First-principles data

Task: estimate the r²SCAN result for monoclinic lithium stannate (No. 15).
Answer: Frohlich coupling (hole) 6.3 and Frohlich coupling (electron) 2.3

Q: What does r²SCAN give for scheelite calcium tungsten oxide?
A: The Frohlich coupling (hole) is 4.9 and the Frohlich coupling (electron) is 5.5.